First-principles data

PBEsol+D3(BJ) gives β-Sn₃N₄ (P6₃/m, no. 176) (remark: doubtful: it includes the strain energy of another functional's geometry) an energy difference ΔE with respect to the Fd-3m phase of 200.1 meV per atom.